- L10 CoNi: LDA N(E) within ~0.2 eV of E_F 1.142 states/eV per atom, avg. Fermi velocity v_F 3.161 10⁵ m/s, spin polarisation of the electronic states near the Fermi level -72.46 %, largest atomic spin magnetic moment 1.635 μ_B [experimental value: CoNi (Fm-3m): ordered moment = 1.8 μB (for Co, neutron diffraction)]